DFT results

| compound | symmetry | case | method | remark | average electron effective mass [m_0] | measured |
|---|---|---|---|---|---|---|
| MgSnS3 | P1 | - | mBJ | - | 1.22 | - |
| ordered Hf₀.₂₅Zr₀.₅Ti₀.₂₅O₂ | C222 | uniaxial strain ε = -3% along [100] | PBEsol | - | 0.85 | - |
| cubic K2TeCl6 | Fm-3m | at 2 GPa | PBEsol | - | 0.44 | - |
| GaAl2BN4 | Pm | - | PBEsol | - | 0.34 | - |
| CuGaSTe | I2₁2₁2₁ | - | PBE | doubtful: the gap is so narrow that the bands may be inverted | 0.04 | - |
| K2SiO3 | Cmc21 | - | PBEsol | - | 0.47 | - |
| Li₄AgCuP₂ | R3m | - | PBE | - | 0.11 | - |
| ordered In₀.₈Al₀.₂P | Imm2 | external pressure of 4 GPa | AM05 | - | 0.10 | - |
| BiPb₂TaO₆ | Fm-3m | - | PBE | - | 0.33 | - |
| Zn2SeTe | P3m1 | -2% biaxial strain in the (10-10) plane | LDA | doubtful: the gap is so narrow that the bands may be inverted | 0.07 | - |
| ordered AlAs₀.₅Sb₀.₅ | P-4m2 | - | PBEsol | - | 0.13 | - |
| ordered In₀.₂₅Al₀.₇₅P | R3m | ε_biax = -0.75% in the (10-10) plane | PBE | - | 0.35 | - |
| Hg2SO4 | P2/c | -2% biaxial strain in the (001) plane | vdW-DF2 | - | 0.33 | - |
| lonsdaleite (C) | - | - | PBE | - | 0.38 | C (diamond, Fd-3m): electron mass 0.386 m_e (single crystal, conductivity, time-resolved cyclotron resonance) |
| ordered Sn₀.₂₅Si₀.₇₅O₂ | Immm | - | r²SCAN+D3(BJ) | - | 0.37 | - |
| Pb₂SbBr | P3m1 | under biaxial strain of +1.5% in the (0001) plane, other dimensions fixed | r2SCAN | - | 0.38 | - |
| ordered ZnS₀.₈₇₅Se₀.₁₂₅ | P3m1 | external pressure of 20 GPa | LDA | doubtful | 0.19 | - |
| ordered CuCl₀.₅Br₀.₅ | P3m1 | - | LDA | - | 0.15 | - |
| Ga4Br7 | R-3m | - | r2SCAN | - | 0.59 | - |
| CuGaPCl | I2₁2₁2₁ | - | PBE | - | 0.19 | - |
| ordered InTe₀.₂₅Se₀.₅S₀.₂₅ | - | ultrathin sheet | PBEsol | - | 0.19 | - |
| zinc-blende ZnSe | F-43m | -1.2% uniaxial strain along [110] | PBE | - | 0.09 | unstrained ZnSe (F-43m): electron mass 0.16 m_e (298 K, density-of-states) |
| Ba₃Ti₂SnO₉ | Cmmm | external pressure of 5 GPa | PBEsol+U | doubtful | 1.37 | - |
| hexagonal YH3O3 | P63/m | - | PBE | - | 0.55 | - |